Simulation summary

hydrogen interstitial near the heterointerface of an amorphous SiO2 film on amorphous InGaZnO4, on the a-InGaZnO4 side, 0.9 Å from interface 1, bonds: 1 O at charge +1, 2 Ga at charge -1 | HSE06 hybrid DFT (remark: one site in one model; a metastable level; the glass itself may hold the carrier; this method missed its lab check) | transition level above valence band of amorphous InGaZnO4 (0/-1) 1.68 eV | transition level below conduction band of amorphous InGaZnO4 (0/-1) 0.95 eV | transition level above valence band of amorphous SiO2 (0/-1) 2.05 eV | transition level below conduction band of amorphous SiO2 (0/-1) 5.42 eV
an O vacancy with added N near the interface of amorphous Al2O3 on amorphous InGaZnO4, 1.4 Å into the amorphous Al2O3 from interface 2 | HSE06 hybrid DFT (remark: one site in one model; a metastable level; this method missed its lab check) | transition level above valence band of amorphous InGaZnO4 (+2/+1) 1.22 eV
interstitial H near the interface of amorphous HfO2 on amorphous InGaZnO4, 0.5 Å into the amorphous HfO2 from interface 1, bonded to 1 O at charge +1, bonded to 1 In + 1 Zn at charge -1 | HISS (remark: one site in one model; one charge is only metastable; the same calculation in HSE06 missed its lab check) | transition level above valence band of amorphous InGaZnO4 (+1/-1) 4.53 eV